DFT results

Task: estimate the HSE06 on r2SCAN geometries result for an O vacancy with one H 3.7 Å away (charge 0; as H on metal; the missing O was bonded to 3 Ga; the metals nearest to the vacant site are Ga at 1.5 Å, Zn at 2.1 Å, Ga at 2.6 Å, Ga at 3.1 Å and In at 4.0 Å) in amorphous phase of In-Ga-Zn-O with 1:4:1 cation stoichiometry (remark: not checked against measurements; a learned potential made the glass; this form is never the stable one in HSE06).
Answer: In, Ga and H hyperfine-induced ESR width (SD of the full spectrum about its centre) 51.6 mT, standard deviation σ of the entire In, Ga and H hyperfine pattern in ESR after removing the nucleus with the largest contribution 5.4 mT and PR_spin (fraction of cell, ≈170 atoms) 0.035

Q: What does ωB97X-D3(BJ) give for the gas-phase reaction Ru(acac)2(CO)2 + C6H5OH → Ru(OC6H5)(acac)(CO)2 + Hacac (second reactant: a molecular model of a phenolic hydroxyl; surface modeled: an oxidised carbon mask, or a resist; Hacac: acetylacetone (enol), acac: acetylacetonate)?
A: The first reactant's reacting Ru–O bond length is 2.05 angstrom, the Mayer's bond order for the reacting ruthenium-oxygen bond in the first-listed reactant is 0.96, the Hirshfeld atomic charge on ruthenium in reactant 1 is 0.45 e, the H–O interatomic distance for the bond undergoing reaction in the second reactant is 0.96 angstrom and the Mayer bond order (MBO) of the reactive H–O bond in the second reactant is 0.96.

Q: What does r2SCAN meta-GGA give for Ge-substituted InN (P63mc, In-site dopant fraction 6.25%, dopant concentration 2.0×10²¹ cm⁻³) (periodic doping, neutral charge state, lattice vectors held at pristine r2SCAN values, 3m symmetry at the dopant) (remark: not checked against measurements)?
A: The ⟨d$_{NN}$⟩ around Ge is 1.941 angstrom, the shortest Ge nearest-neighbor distance is 1.919 angstrom, the longest Ge nearest-neighbor bond length is 1.948 angstrom, the displacement of the Ge atom from its ideal lattice site is 0.02 angstrom and the mean bond distance between the atom to be replaced and its first neighbours in the perfect host crystal is 2.163 angstrom.

Task: estimate the optB88-vdW result for Sb$_2$Te$_3$ (R-3m, rhombohedral) (tetradymite structure, tensile strain along [0001], remaining stress components zero) (remark: the same calculation in r2SCAN+rVV10 missed its lab check).
Answer: tensile σ$_{ideal}$ (first true-stress peak) 1.28 GPa

Task: estimate the BEEF-vdW + harmonic transition-state theory on rescaled rev-vdW-DF2 geometries and vibrations result for near-surface diffusion of atomic S into the Ru(10-10) slab (1.4 sulfur atoms per square nanometre, from its most stable site on the surface to its most stable site 2.15 to 4.3 Å down) (remark: not checked against measurements; rough, as the saddle is mainly a motion of other atoms; the saddle leads to a state with a displaced host atom).
Answer: log₁₀[k(200 °C)/s⁻¹] -54.5, log₁₀[k(300 °C)/s⁻¹] -42.8 and log₁₀[k(400 °C)/s⁻¹] -34.7

Q: What does r2SCAN-D4//ωB97X-D3(BJ) give for an intermediate of the gas-phase ligand exchange Pt(acac)2 + Al(CH3)2Cl → Pt(acac)Cl + Al(acac)(CH3)2 (singlet, with both the old and the new bonds; acac: acetylacetonate) (remark: not checked against measurements)?
A: The H$_{rel}$ (298 K, separated reactants as zero) is -80.5 kJ mol⁻¹.

Task: estimate the RPBE result for one adsorbed Cr atom on an Ni(111) substrate.
Answer: nearest-neighbour distance to Ni at the preferred adsorption site 2.47 angstrom, adatom height at the lowest-energy site, relative to the outermost atom of the clean surface 1.99 angstrom, net atomic charge from Bader analysis at the most stable site 0.56 e, absolute Hirshfeld spin moment of the adatom at its most stable site 4.26 μ_B and ΔE(hcp − fcc) 0.009 eV

Q: What does rev-vdW-DF2 with spin-orbit coupling give for a 5-layer stack of H-MoTe2 in AbA BcB CaC BcB CaC stacking (stacking sequence read from the bottom up, capital letters denote anions) (remark: not checked against measurements)?
A: The absolute K-point VBM position (referenced to the vacuum above) is -4.948 eV, the fraction of the VBM state localized on layer 1 from the bottom is 0.00 %, the fraction of the VBM state localized on layer 2 from the bottom is 1 %, the fraction of the VBM state localized on layer 3 from the bottom is 43 %, the fraction of the VBM state localized on layer 4 from the bottom is 2 % and the fraction of the VBM state localized on layer 5 from the bottom is 54 %.